Calculations on a neutral selenium vacancy (V_Se) (site 1 of 4) in ordered In0.75Ga0.25Se (No. 8) (biaxially strained by +1% in the (10-10) plane, supercell of 32 atoms, pure-element chemical potentials) with rVV10 yield a formation enthalpy of 2.5 eV.
With LDA, we obtain for TaTiPN (No. 119) an electronic DOS in a window of about ±0.4 eV centered on the Fermi energy of 0.633 states/eV per atom.